Simulation summary

| crystal | space group | functional | hole effective mass (harmonic mean over directions) [m_e] |
|---|---|---|---|
| Zr3Si5C8 | P-4 | GGA-PBE | 0.720 |